DFT results

ordered Sc2Te2.5Se0.5 (space group C2, No. 5) / AM05 / hole conductivity effective mass (directional harmonic mean): 0.183 m0
Na2CdSiSe4 (space group I-42m, No. 121) / LDA / hole conductivity effective mass (directional harmonic mean): 0.890 m0
Cs2PbSnGeTe4 (space group Cm) / r2SCAN (remark: doubtful) / hole conductivity effective mass (directional harmonic mean): 0.467 m0
CsClF6 (space group R-3, No. 148) / r2SCAN (remark: doubtful) / hole conductivity effective mass (directional harmonic mean): 4.204 m0
ThOI2 (space group R3m, No. 160) / LDA / hole conductivity effective mass (directional harmonic mean): 0.482 m0
Ag2HgSeI2 (space group Cmc2_1, No. 36) / mBJ / hole conductivity effective mass (directional harmonic mean): 4.149 m0
Al6P5As (space group C2, No. 5) / r2SCAN+D3(BJ)-ATM / hole conductivity effective mass (directional harmonic mean): 0.349 m0
ordered MgSe0.8Te0.2 (space group I-4m2, No. 119) / rVV10 / hole conductivity effective mass (directional harmonic mean): 0.723 m0 / Hill shear modulus: 15.08 GPa / Young's modulus E in the Hill approximation: 40.55 GPa / stiffness matrix element C11: 69.07 GPa / stiffness matrix element C12: 24.34 GPa
In3GaV4O16 (space group C2, No. 5) / SCAN+rVV10 / hole conductivity effective mass (directional harmonic mean): 1.342 m0
Na3Ba2SrAsSb2 (space group Amm2) / WC / hole conductivity effective mass (directional harmonic mean): 0.236 m0
Zn3HgSSeTe2 (space group Fmm2, No. 42) / r2SCAN / hole conductivity effective mass (directional harmonic mean): 0.187 m0 / excess enthalpy over a mechanical mixture of P-4m2 Zn4SSeTe2 and P-4m2 Hg4SSeTe2: 7.365 meV atom⁻¹
Sr2PbZr3F18 (space group Immm, No. 71) / PBEsol / hole conductivity effective mass (directional harmonic mean): 1.549 m0 / excess enthalpy over a mechanical mixture of Fm-3m SrZrF6 and Fm-3m PbZrF6: 0.165 meV atom⁻¹
Mg2PbF6 (space group P-31m, No. 162) / MS1 (remark: doubtful) / hole conductivity effective mass (directional harmonic mean): 1.223 m0
Sr4SnPbS6 (space group C2, No. 5) / PBEsol / hole conductivity effective mass (directional harmonic mean): 1.171 m0 / median optical excitation energy: 4.370 eV / excess enthalpy over a mechanical mixture of C2/c Sr2SnS3 and C2/c Sr2PbS3: 0.119 meV atom⁻¹
ordered Cs0.2Rb0.8I (space group Immm, No. 71) / optB88-vdW / hole conductivity effective mass (directional harmonic mean): 1.196 m0
Na4Ag2ICl5 (space group C2/m, No. 12) / PBEsol (remark: doubtful) / hole conductivity effective mass (directional harmonic mean): 1.509 m0
1T-HfS2, two-dimensional structure, 2-layer-thick film / r2SCAN+D3(BJ) / hole conductivity effective mass (directional harmonic mean): 0.273 m0
Pb2GeO4 (space group Fddd) / r2SCAN / hole conductivity effective mass (directional harmonic mean): 0.988 m0 / maximum zone-centre phonon frequency ω_max of the modelled cell: 735.9 cm^-1
Ag2CdSiS3Te (space group Cm) / PBEsol / hole conductivity effective mass (directional harmonic mean): 0.686 m0 / Hill shear modulus: 16.83 GPa / Young's modulus E in the Hill approximation: 45.79 GPa / Voigt-Reuss-Hill Poisson ratio ν_VRH: 0.360 / polycrystalline P-wave velocity: 3.868 km s⁻¹
CrPO5 (space group P4/n, No. 85) / HISS (remark: doubtful) / hole conductivity effective mass (directional harmonic mean): 3.348 m0
MgAg2SiS4 (space group I-42m, No. 121) / HSE06 / hole conductivity effective mass (directional harmonic mean): 1.089 m0
NaTaN2 (space group I-42d, No. 122) / vdW-DF3-opt1 (remark: doubtful) / hole conductivity effective mass (directional harmonic mean): 1.370 m0
SnGe3Se3Te (space group Cm, No. 8) / r2SCAN (remark: doubtful) / hole conductivity effective mass (directional harmonic mean): 0.253 m0
SiAsS (space group P-1) / HLE17 / hole conductivity effective mass (directional harmonic mean): 1.433 m0